DFT results

| Formula | System | Theory | Remark | Al 2p3/2 core ionization energy (relative to the vacuum level of the surface with no adsorbate, calibrated using one experimental peak) [eV] |
|---|---|---|---|---|
| pristine α-Al2O3(0001) | surface Al atom (bonded to 3 O, and to N of the adsorbate; 0.3 Å above the adsorbate-free surface's top heavy atom; one of 2 alike) beside intact adsorbed SiH(NMe2)3, adsorbate coverage of 0.73 per nm² | HSE06 ΔSCF on r2SCAN+rVV10 geometries | its lab check passed, but had no case like this; its calibration, in a metal, may not carry over | 78.29 |